DFT results

yttrium antimonide Y₂Sb in No. 62, (010) surface, 8.6 Å thick film by PBEsol => density of states N(E) averaged over approximately E_F ± 0.2 eV 1.446 states/eV per atom
IrPtCuAl in F-43m by r2SCAN => lattice parameter a 5.985 Å
barium ruthenium zinc nitride Ba₂RuZnN in No. 123, O-on-N substitution, 1 of 6 replaced by SevenNet-l3i5 (machine-learned potential) => substitution energy -2.33 eV
barium calcium oxide BaCaO₂ in No. 62, (010) surface, 7.3 Å thick film by HSEsol => theoretical lowest direct bandgap 2.625 eV
intermetallic Ru₄FeIr₄ in No. 139, (101) surface, 6.8 Å thick film by PBEsol => net magnetization 0.28 μB per atom
CuAsSe₂ in No. 33, (100) surface, 7.6 Å thick film by r2SCAN => E_surf 0.14 J/m2
Ba₂Zn₂O₂SeTe in No. 156, (112̄0) surface, 8.4 Å thick film by HSE06 => average nearest-neighbor distance 2.161 Å, slab thickness between the outermost nuclei 7.060 Å, min. internuclear distance 1.837 Å
La₂Sb₄O₈BrCl in No. 139 by SevenNet-0+D3(BJ) (machine-learned potential) => atomic volume 16.7 Å³ per atom
intermetallic Hf₃Zr₃FeBi₂ in No. 189, Ta-on-Zr substitution, with 16.7% tantalum by HSE06 => density of states N(E) averaged over approximately E_F ± 0.4 eV 0.499 states/eV per atom
Nb2Cu4AlGa in P4/mmm by PBEsol => theoretical bandgap energy 0.00 eV
intermetallic Ba₂SrPd₉ in No. 12, neutral vacant Ba site, periodic cell with 36 atoms by r2SCAN => average displacement of first-nearest-neighbor atoms away from the defect site -0.064 Å, largest displacement of a host atom 0.420 Å
intermetallic Ta₅Mo₃ in No. 12, Ti-on-Ta substitution (site 3 of 3), 1 of 15 replaced by r²SCAN+SOC (remark: doubtful: it includes the strain energy of another functional's geometry) => substitution energy 0.19 eV
Ga₆NP₅ in No. 156, neutral vacant P site (site 3 of 5), periodic cell with 48 atoms by r2SCAN => average displacement of first-nearest-neighbor atoms away from the defect site -0.098 Å, largest displacement of a host atom 0.391 Å
barium strontium lutetium oxide BaSr₂Lu₄O₉ in No. 146 by r2SCAN => effective mass of electrons 0.43 m_0
IrCo2Pt in P4/nmm, (100) surface, 3.7 Å film by PBEsol+DMFT => largest long-lived d-shell local moment in the paramagnetic state 1.418 μ_B, maximum instantaneous local moment of a d shell 1.836 μ_B, m*/m_band 2.716
intermetallic CaBi in No. 194, (101̄0) surface, 4.2 Å thick film by HSE06 (remark: doubtful: it includes the strain energy of another functional's geometry) => E_surf 0.50 J/m2
titanium nickel germanide TiNi₆Ge₆ in No. 191 by PBEsol => lowest optical phonon frequency at Γ (imaginary shown as negative) -44.11 cm-1
GeSi3C3Sn in Amm2 by LDA => density of states N(E) averaged over approximately E_F ± 0.2 eV 0.096 states/eV per atom
intermetallic ZnGa₈Al₂ in No. 123, neutral vacant Al site, pure-element reservoirs, 33-atom supercell by r2SCAN (remark: doubtful) => E_f -0.17 eV
Y₆PSe₃S₂ in No. 12 by PBEsol => density of states N(E) averaged over approximately E_F ± 0.4 eV 0.370 states/eV per atom, Hill-averaged shear modulus G_H 48.59 GPa, modulus of elasticity (Hill average) 123.6 GPa, ν_VRH 0.272, polycrystalline P-wave velocity 5.336 km/s, transverse sound velocity v_t of the polycrystalline aggregate 2.988 km/s
intermetallic Hf₃IrAu₂Al₃ in No. 189, (101̄0) surface, 17.3 Å thick film by SG4 => E_vac − E_F 3.59 eV
InGaPAs in No. 25, (010) surface, 10.2 Å thick film by HISS => theoretical lowest direct bandgap 1.781 eV
BaCuO₆I in No. 149, neutral interstitial Li atom, periodic cell with 54 atoms by N12 => net spin magnetic moment per cell 11 μ_B, maximum local spin moment 0.784 μ_B
magnesium cadmium mercury telluride MgCd₃HgTe₅ in No. 8 by PBEsol => lowest optical phonon frequency at Γ (imaginary shown as negative) 22.10 cm-1